[HSE06 + SOC] AlLuO3 (Imma, No. 74), n-type conduction: Seebeck coefficient S at room temperature and doping concentration 1e+18 cm⁻³ = -440 μV/K, Seebeck coefficient S at room temperature and doping concentration 1e+19 cm⁻³ = -246 μV/K, Seebeck coefficient S at room temperature and doping concentration 1e+20 cm⁻³ = -88 μV/K, Seebeck coefficient S at room temperature and doping concentration 1e+21 cm⁻³ = -22 μV/K
[HSE06 + SOC] SnZnAs2 (R3m, No. 160), n-type conduction: Seebeck coefficient S at room temperature and doping concentration 1e+18 cm⁻³ = -119 μV/K, Seebeck coefficient S at room temperature and doping concentration 1e+19 cm⁻³ = -71 μV/K, Seebeck coefficient S at room temperature and doping concentration 1e+20 cm⁻³ = -72 μV/K
[r2SCAN + SOC] tetragonal BaO2 (I4/mmm, No. 139), n-type conduction: Seebeck coefficient S at room temperature and doping concentration 1e+18 cm⁻³ = -441 μV/K, Seebeck coefficient S at room temperature and doping concentration 1e+19 cm⁻³ = -247 μV/K, Seebeck coefficient S at room temperature and doping concentration 1e+20 cm⁻³ = -88 μV/K
[r2SCAN + SOC] TiLu2O5 (C2/c, No. 15), hole transport: Seebeck coefficient S at room temperature and doping concentration 1e+18 cm⁻³ = 697 μV/K, Seebeck coefficient S at room temperature and doping concentration 1e+19 cm⁻³ = 499 μV/K, Seebeck coefficient S at room temperature and doping concentration 1e+20 cm⁻³ = 306 μV/K, Seebeck coefficient S at room temperature and doping concentration 1e+21 cm⁻³ = 148 μV/K
[HSE06 + SOC] PtFeZr2Sb2 (I-42d, No. 122), hole transport: Seebeck coefficient S at room temperature and doping concentration 1e+18 cm⁻³ = 673 μV/K, Seebeck coefficient S at room temperature and doping concentration 1e+19 cm⁻³ = 475 μV/K, Seebeck coefficient S at room temperature and doping concentration 1e+20 cm⁻³ = 278 μV/K, Seebeck coefficient S at room temperature and doping concentration 1e+21 cm⁻³ = 109 μV/K
[r2SCAN + SOC] InSbSe (Cm, No. 8), n-type conduction: Seebeck coefficient S at room temperature and doping concentration 1e+18 cm⁻³ = -333 μV/K, Seebeck coefficient S at room temperature and doping concentration 1e+19 cm⁻³ = -151 μV/K, Seebeck coefficient S at room temperature and doping concentration 1e+20 cm⁻³ = -55 μV/K, Seebeck coefficient S at room temperature and doping concentration 1e+21 cm⁻³ = -46 μV/K
[HSE06 + SOC] Mg4Te3S (Pmn2_1, No. 31), n-type conduction: Seebeck coefficient S at room temperature and doping concentration 1e+18 cm⁻³ = -294 μV/K, Seebeck coefficient S at room temperature and doping concentration 1e+19 cm⁻³ = -120 μV/K, Seebeck coefficient S at room temperature and doping concentration 1e+20 cm⁻³ = -30 μV/K
[HSE06 + SOC] Bi2Ge2Se5 (P-3m1, No. 164), hole transport: Seebeck coefficient S at room temperature and doping concentration 1e+18 cm⁻³ = 457 μV/K, Seebeck coefficient S at room temperature and doping concentration 1e+19 cm⁻³ = 282 μV/K, Seebeck coefficient S at room temperature and doping concentration 1e+20 cm⁻³ = 140 μV/K, Seebeck coefficient S at room temperature and doping concentration 1e+21 cm⁻³ = 63 μV/K
[r2SCAN + SOC] α-HIO3, hole transport: Seebeck coefficient S at room temperature and doping concentration 1e+18 cm⁻³ = 683 μV/K, Seebeck coefficient S at room temperature and doping concentration 1e+19 cm⁻³ = 485 μV/K, Seebeck coefficient S at room temperature and doping concentration 1e+20 cm⁻³ = 292 μV/K, Seebeck coefficient S at room temperature and doping concentration 1e+21 cm⁻³ = 121 μV/K
[r2SCAN + SOC] In2Se2S (I41md), electrons: Seebeck coefficient S at room temperature and doping concentration 1e+18 cm⁻³ = -317 μV/K, Seebeck coefficient S at room temperature and doping concentration 1e+19 cm⁻³ = -139 μV/K, Seebeck coefficient S at room temperature and doping concentration 1e+20 cm⁻³ = -39 μV/K
[r2SCAN + SOC] Ga2Te5 (Cmc2_1, No. 36), n-type conduction (remark: The undoped crystal's own electrons and holes change the coefficient by 10 μV/K or more up to 10¹⁹ per cm³ at 900 K, and the second set's often at heavier doping and lower temperature too. Those values hang on the gap, and on giving electrons and holes the same relaxation time. r2SCAN usually makes a gap too narrow. HSE06 gives these bands a gap of 1.12 eV): Seebeck coefficient S at room temperature and doping concentration 1e+18 cm⁻³ = -544 μV/K, Seebeck coefficient S at room temperature and doping concentration 1e+19 cm⁻³ = -348 μV/K, Seebeck coefficient S at room temperature and doping concentration 1e+20 cm⁻³ = -163 μV/K, Seebeck coefficient S at room temperature and doping concentration 1e+21 cm⁻³ = -17 μV/K
[r2SCAN + SOC] PtPd3S4 (P4_2/m, No. 84), n-type conduction (remark: The undoped crystal's own electrons and holes change the coefficient by 10 μV/K or more up to 10¹⁹ per cm³ at 300 K, up to 10²⁰ at 600 K and up to 10²⁰ at 900 K, and the second set's often at heavier doping and lower temperature too. Those values hang on the gap, and on giving electrons and holes the same relaxation time. r2SCAN usually makes a gap too narrow. HSE06 gives these bands a gap of 0.76 eV): Seebeck coefficient S at room temperature and doping concentration 1e+18 cm⁻³ = -10 μV/K, Seebeck coefficient S at room temperature and doping concentration 1e+19 cm⁻³ = -129 μV/K, Seebeck coefficient S at room temperature and doping concentration 1e+20 cm⁻³ = -85 μV/K, Seebeck coefficient S at room temperature and doping concentration 1e+21 cm⁻³ = -43 μV/K
[r2SCAN + SOC] TeSO4 (Ima2, No. 46), hole transport: Seebeck coefficient S at room temperature and doping concentration 1e+18 cm⁻³ = 720 μV/K, Seebeck coefficient S at room temperature and doping concentration 1e+19 cm⁻³ = 522 μV/K, Seebeck coefficient S at room temperature and doping concentration 1e+20 cm⁻³ = 325 μV/K, Seebeck coefficient S at room temperature and doping concentration 1e+21 cm⁻³ = 134 μV/K
[r2SCAN + SOC] antiperovskite Na3OCl, n-type conduction: Seebeck coefficient S at room temperature and doping concentration 1e+18 cm⁻³ = -371 μV/K, Seebeck coefficient S at room temperature and doping concentration 1e+19 cm⁻³ = -183 μV/K, Seebeck coefficient S at room temperature and doping concentration 1e+20 cm⁻³ = -54 μV/K
[HSE06 + SOC] BaSi2B2O8 (Pnma, No. 62), n-type conduction: Seebeck coefficient S at room temperature and doping concentration 1e+18 cm⁻³ = -410 μV/K, Seebeck coefficient S at room temperature and doping concentration 1e+19 cm⁻³ = -218 μV/K, Seebeck coefficient S at room temperature and doping concentration 1e+20 cm⁻³ = -70 μV/K
[DFT-HSE06] NaCl-type BiTm, n-type conduction: Seebeck coefficient S at room temperature and doping concentration 1e+18 cm⁻³ = -5 μV/K, Seebeck coefficient S at room temperature and doping concentration 1e+19 cm⁻³ = -6 μV/K, Seebeck coefficient S at room temperature and doping concentration 1e+20 cm⁻³ = -6 μV/K, Seebeck coefficient S at room temperature and doping concentration 1e+21 cm⁻³ = -9 μV/K
[HSE06 + SOC] PdSb2S4 (P21/c), holes: Seebeck coefficient S at room temperature and doping concentration 1e+18 cm⁻³ = 440 μV/K, Seebeck coefficient S at room temperature and doping concentration 1e+19 cm⁻³ = 247 μV/K, Seebeck coefficient S at room temperature and doping concentration 1e+20 cm⁻³ = 89 μV/K, Seebeck coefficient S at room temperature and doping concentration 1e+21 cm⁻³ = 21 μV/K
[r2SCAN + SOC] (NH4)2SrFe(CN)6 (P2_1/c, No. 14), hole transport (remark: The holes are so heavy that they may hop rather than move in bands, which the calculation assumes): Seebeck coefficient S at room temperature and doping concentration 1e+18 cm⁻³ = 769 μV/K, Seebeck coefficient S at room temperature and doping concentration 1e+19 cm⁻³ = 571 μV/K, Seebeck coefficient S at room temperature and doping concentration 1e+20 cm⁻³ = 372 μV/K, Seebeck coefficient S at room temperature and doping concentration 1e+21 cm⁻³ = 172 μV/K
[HSE06 + SOC] Sn2CaS3 (I4/mmm, No. 139), n-type conduction: Seebeck coefficient S at room temperature and doping concentration 1e+18 cm⁻³ = -470 μV/K, Seebeck coefficient S at room temperature and doping concentration 1e+19 cm⁻³ = -272 μV/K, Seebeck coefficient S at room temperature and doping concentration 1e+20 cm⁻³ = -87 μV/K, Seebeck coefficient S at room temperature and doping concentration 1e+21 cm⁻³ = -27 μV/K
[r2SCAN + SOC] 6H-CdI2 (P-3m1), electrons: Seebeck coefficient S at room temperature and doping concentration 1e+18 cm⁻³ = -526 μV/K, Seebeck coefficient S at room temperature and doping concentration 1e+19 cm⁻³ = -328 μV/K, Seebeck coefficient S at room temperature and doping concentration 1e+21 cm⁻³ = -37 μV/K
[r2SCAN + SOC] Ge2SeS (P21/m), electrons (remark: The undoped crystal's own electrons and holes change the coefficient by 10 μV/K or more up to 10¹⁸ per cm³ at 900 K, and the second set's often at heavier doping and lower temperature too. Those values hang on the gap, and on giving electrons and holes the same relaxation time. r2SCAN usually makes a gap too narrow. HSE06 gives these bands a gap of 1.52 eV): Seebeck coefficient S at room temperature and doping concentration 1e+18 cm⁻³ = -574 μV/K, Seebeck coefficient S at room temperature and doping concentration 1e+19 cm⁻³ = -379 μV/K, Seebeck coefficient S at room temperature and doping concentration 1e+20 cm⁻³ = -199 μV/K, Seebeck coefficient S at room temperature and doping concentration 1e+21 cm⁻³ = -51 μV/K
[HSE06 + SOC] CdYbNa2Sb2 (Pmc2_1, No. 26), n-type conduction: Seebeck coefficient S at room temperature and doping concentration 1e+18 cm⁻³ = -439 μV/K, Seebeck coefficient S at room temperature and doping concentration 1e+19 cm⁻³ = -256 μV/K, Seebeck coefficient S at room temperature and doping concentration 1e+20 cm⁻³ = -105 μV/K, Seebeck coefficient S at room temperature and doping concentration 1e+21 cm⁻³ = -40 μV/K
[HSE06 + SOC] InI (Cmcm, No. 63), n-type conduction: Seebeck coefficient S at room temperature and doping concentration 1e+18 cm⁻³ = -368 μV/K, Seebeck coefficient S at room temperature and doping concentration 1e+19 cm⁻³ = -182 μV/K, Seebeck coefficient S at room temperature and doping concentration 1e+20 cm⁻³ = -55 μV/K
[HSE06 + SOC] BiBa4SbO (I4mm, No. 107), n-type conduction: Seebeck coefficient S at room temperature and doping concentration 1e+18 cm⁻³ = -322 μV/K, Seebeck coefficient S at room temperature and doping concentration 1e+19 cm⁻³ = -144 μV/K, Seebeck coefficient S at room temperature and doping concentration 1e+20 cm⁻³ = -47 μV/K